First-principles data

## HfZrC2 (P4/mmm), dilute Ru impurity
PBEsol results
enthalpy of solution of Ru: 2.20 eV
heat of solution of ruthenium at its solubility limit: 2.20 eV
misfit volume of Ru: -6.7 Å^3

## monoclinic Nb6C5 (C2/m), dilute Ru solute
r2SCAN results
enthalpy of solution of Ru: 1.51 eV
heat of solution of ruthenium at its solubility limit: 1.51 eV
misfit volume of Ru: -1.5 Å^3

## Nb5B6 (Cmmm), dilute Ru impurity
r2SCAN results
enthalpy of solution of Ru: 0.70 eV
heat of solution of ruthenium at its solubility limit: 0.95 eV
misfit volume of Ru: -3.7 Å^3

## Ti5MoN6 (C2/m), dilute Ru impurity
r2SCAN results
enthalpy of solution of Ru: 1.92 eV
heat of solution of ruthenium at its solubility limit: 1.99 eV
misfit volume of Ru: -0.2 Å^3

## α-Zr5Si4, dilute Ru impurity
r2SCAN results
enthalpy of solution of Ru: -0.01 eV
heat of solution of ruthenium at its solubility limit: 1.00 eV
misfit volume of Ru: -13.0 Å^3

## FeB-type hafnium monosilicide, dilute Ru impurity
r2SCAN results
enthalpy of solution of Ru: 0.27 eV
heat of solution of ruthenium at its solubility limit: 1.54 eV
misfit volume of Ru: 6.4 Å^3

## gamma-Nb4N3, dilute Ru impurity
r2SCAN results
enthalpy of solution of Ru: 1.86 eV
heat of solution of ruthenium at its solubility limit: 2.03 eV
misfit volume of Ru: -2.8 Å^3